transition-state theory on r2SCAN+rVV10 run on bare TiN(100), MoOCl4 adsorbed on a full inhibitor layer of aniline (bound by aniline → C6H6N* + ½ H2; 4.5 per nm²), less one molecule per cell,, 1.78 nm² cell, gas at 10 Pa (remark: not checked against measurements; with estimated vibrations) finished: log₁₀ of the equilibrium fractional surface coverage of the undissociated molecule at 400 °C, reactions excluded = 0.0
transition-state theory on ωB97M-V//r2SCAN+rVV10 run on a-HfO2 (6.7 OH/nm²), (cyclopentadienyl)tris(dimethylamido)hafnium adsorbed on a full inhibitor layer of ethanethiol (bound by EtSH + OH* → C2H5S* + H2O; 3.3 per nm²), less one molecule per cell,, supercell area 1.19 nm², p_gas = 10 Pa (remark: not checked against measurements; one patch of a glass that a learned potential made; with estimated vibrations) finished: log₁₀ of the equilibrium fractional surface coverage of the undissociated molecule at 250 °C, reactions excluded = -2.6
transition-state theory on optB88-vdW//r2SCAN+rVV10 run on model native oxide of Cu: Cu2O(100), bridging OH coverage 5.6 per nm², bis(ethylcyclopentadienyl)ruthenium adsorbed on a full inhibitor layer of ethanol (bound by EtOH + OH* → C2H5O* + H2O; 5.6 per nm²), supercell area 1.43 nm², p_gas = 10 Pa (remark: not checked against measurements; with estimated vibrations) finished: log₁₀ of the equilibrium fractional surface coverage of the undissociated molecule at 250 °C, reactions excluded = -7.7
transition-state theory on rev-vdW-DF2//r2SCAN+rVV10 run on Mo (110), bare, MoCl5 adsorbed on a full inhibitor layer of diethyl sulfide (bound by Et2S → C2H5S* + C2H5*; 2.6 per nm²), less one molecule per cell,, supercell area 1.54 nm², p_gas = 10 Pa (remark: not checked against measurements; the reference layer relaxed to a lower form; with estimated vibrations) finished: log₁₀ of the equilibrium fractional surface coverage of the undissociated molecule at 400 °C, reactions excluded = 0.0
transition-state theory on rev-vdW-DF2//r2SCAN+rVV10 run on amorphous Si3N4 surface with 4.3 NH2 nm⁻² and 4.3 NH nm⁻², tetrakis(ethylmethylamido)hafnium adsorbed, supercell area 2.33 nm², p_gas = 10 Pa (remark: not checked against measurements; one patch of a glass that a learned potential made; the slab has a lower form) finished: log₁₀ of the equilibrium fractional surface coverage of the undissociated molecule at 250 °C, reactions excluded = -8.8
transition-state theory on r2SCAN+rVV10 run on Ru (0001), bare, tetrakis(dimethylamido)molybdenum adsorbed, supercell area 1.01 nm², p_gas = 10 Pa (remark: crowded by its periodic images) finished: log₁₀ of the equilibrium fractional surface coverage of the undissociated molecule at 250 °C, reactions excluded = 0.0
transition-state theory on rev-vdW-DF2//r2SCAN+rVV10 run on W (110), bare, dicarbonyl(methylcyclopentadienyl)(nitrosyl)molybdenum adsorbed on a full inhibitor layer of (dimethylamino)trimethylsilane (bound by SiMe3(NMe2) → SiC5H14N* + ½ H2; 2.0 per nm²), supercell area 1.48 nm², p_gas = 10 Pa (remark: not checked against measurements; with estimated vibrations) finished: log₁₀ of the equilibrium fractional surface coverage of the undissociated molecule at 250 °C, reactions excluded = -9.9
transition-state theory on ωB97M-V//r2SCAN+rVV10 run on a-SiO2 (4.1 OH/nm²), trimethylindium adsorbed on a full inhibitor layer of (dimethylamino)trimethylsilane (bound by SiMe3(NMe2) + H* → SiC3H9* + C2H7N; 2.8 per nm²), supercell area 1.45 nm², p_gas = 10 Pa (remark: not checked against measurements; one patch of a glass that a learned potential made; the slab has a lower form; with estimated vibrations) finished: log₁₀ of the equilibrium fractional surface coverage of the undissociated molecule at 250 °C, reactions excluded = -6.4
transition-state theory on r2SCAN+rVV10 run on bare Cu(111), tetrakis(dimethylamido)hafnium adsorbed on a full inhibitor layer of 1-octanethiol (bound by OctSH → C8H17S* + ½ H2; 6.1 per nm²), less one molecule per cell,, 1.48 nm² cell, gas at 10 Pa (remark: not checked against measurements; with estimated vibrations) finished: log₁₀ of the equilibrium fractional surface coverage of the undissociated molecule at 250 °C, reactions excluded = -10.2
transition-state theory on r2SCAN+rVV10 run on a-Si2N2O with mixed termination (1.7 NH2 + 3.4 OH + 3.4 NH per nm²), SnCl4 adsorbed, supercell area 1.18 nm², p_gas = 10 Pa (remark: not checked against measurements; one patch of a glass that a learned potential made; the slab has a lower form) finished: log₁₀ of the equilibrium fractional surface coverage of the undissociated molecule at 250 °C, reactions excluded = -2.1
transition-state theory on r2SCAN+rVV10 run on bare Pt(111), Mo(C6H6)2 adsorbed, 1.07 nm² cell, gas at 10 Pa (remark: crowded by its periodic images; its electronic state is in doubt; the adsorbed molecule has a nearly broken bond) finished: log₁₀ of the equilibrium fractional surface coverage of the undissociated molecule at 250 °C, reactions excluded = 0.0
transition-state theory on rev-vdW-DF2//r2SCAN+rVV10 run on Si(100)-(2×1):H with one H per dimer atom, tricarbonyl(1,3-cyclohexadiene)ruthenium adsorbed, supercell area 1.18 nm², p_gas = 10 Pa (remark: not checked against measurements) finished: log₁₀ of the equilibrium fractional surface coverage of the undissociated molecule at 250 °C, reactions excluded = -10.1
transition-state theory on ωB97M-V//r2SCAN+rVV10 run on amorphous TiO2 with 4.1 OH per nm², ethanol adsorbed, 1.46 nm² cell, gas at 10 Pa (remark: not checked against measurements; one patch of a glass that a learned potential made) finished: log₁₀ of the equilibrium fractional surface coverage of the undissociated molecule at 250 °C, reactions excluded = -2.6
transition-state theory on r2SCAN+rVV10 run on a-MoO3 surface (4.1 OH nm⁻²) representing the native oxide of molybdenum, acetic acid adsorbed, supercell area 1.46 nm², p_gas = 10 Pa (remark: not checked against measurements; one patch of a glass that a learned potential made) finished: log₁₀ of the equilibrium fractional surface coverage of the undissociated molecule at 250 °C, reactions excluded = -2.8
transition-state theory on rev-vdW-DF2//r2SCAN+rVV10 run on Co native oxide surface model: wurtzite CoO(0001), 5.7 OH/nm², all bridging, 3-hexyne adsorbed, supercell area 1.40 nm², p_gas = 10 Pa (remark: not checked against measurements; this method nearly closes the oxide's gap) finished: log₁₀ of the equilibrium fractional surface coverage of the undissociated molecule at 250 °C, reactions excluded = -8.1
transition-state theory on r2SCAN+rVV10 run on pristine C54-TiSi2(001), MoF6 adsorbed, supercell area 1.57 nm², p_gas = 10 Pa (remark: not checked against measurements; a lower, reacted state exists; includes a rearrangement of the surface; the adsorbed molecule has a nearly broken bond; the slab has a lower form) finished: log₁₀ of the equilibrium fractional surface coverage of the undissociated molecule at 250 °C, reactions excluded = 0.0